| formula | space group | case | theory | remark | effective mass of electrons [m0] |
|---|---|---|---|---|---|
| Rb3Li3Zn2CdS6 | F222 | - | PBEsol+D3 | - | 0.24 |
| Cd2Ge2P3As | C2 | - | DFT-PBEsol | - | 0.05 |
| ZrRuIrAl | F-43m | - | HSEsol | - | 0.26 |
| Al2AsSb | P3m1 | - | DFT (LDA) | - | 0.19 |
| Pb8Mg2TeS5Se4 | Amm2 | - | DFT-PBEsol | - | 0.21 |
| MgZnNa4Si2Se8 | Amm2 | - | DFT-PBEsol | - | 0.21 |
| SnGeN2 | Ima2 | - | r2SCAN+D3(BJ) | - | 0.26 |
| Cs8S2TeSe | C2/m | - | WC | - | 0.45 |
| Ca5MgS6 | C2/m | - | DFT (r2SCAN) | doubtful | 0.43 |
| AuAlS2 | C2/c | - | r2SCAN+SOC | - | 0.27 |
| Rb2TeCl2Br4 | I4/m | - | HSEsol+SOC | - | 0.49 |
| MgHgTe2 | I-42d | - | N12 | - | 0.08 |
| Ag2PdSnF8 | P-1 | - | vdW-DF2 | - | 0.93 |
| Ga6Te2Se3S | Cm | - | rev-vdW-DF2 | - | 0.19 |
| CsScCdCl6 | P312 | - | DFT-PBEsol | doubtful | 1.53 |
| FeBi2SnO6 | P2_1/c | - | DFT (r2SCAN) | - | 1.17 |
| GeGaSbSe | P3m1 | sheet, 1 layer | r2SCAN+D3(BJ) | - | 0.18 |
| Rb4Mg4Bi3As | I4mm | - | DFT (r2SCAN) | - | 0.11 |
| CuGeO3 | C2/m | - | rVV10 | not the ground state | 1.66 |
| CsKSiF2Br2Cl2 | F222 | - | MVS | - | 0.65 |
| Mg2Cd2S3Te | P3m1 | - | r2SCAN+D3(BJ) | - | 0.22 |
| Zn3CoTe4O12 | P-1 | - | DFT (r2SCAN) | doubtful | 8.72 |
| AsSe2 | C2/m | sheet, 5 layers | vdW-DF2 | - | 0.20 |
| germanium(II) iodide | P6_3mc | sheet, 1 layer | hybrid DFT (HSE06) | - | 0.23 |
| GeC7 | Cm | - | DFT-PBEsol | - | 0.41 |
| orthorhombic zinc germanium dinitride | - | - | DFT-PBEsol | - | 0.18 |
| boron monoselenide | R3m | sheet, 2 layers | PBEsol+D3(BJ) | - | 0.31 |
| CsK2At3 | P-3m1 | - | MS-PBEl | - | 0.31 |
| CaYO2Cl | C2/m | - | DFT-PBEsol | - | 0.44 |
| LiBaInCl6 | P312 | - | HISS | - | 0.67 |
| In2HfO5 | Cmcm | - | MVS | - | 0.36 |
| ScSiTe3 | P-31m | - | DFT (LDA) | - | 0.52 |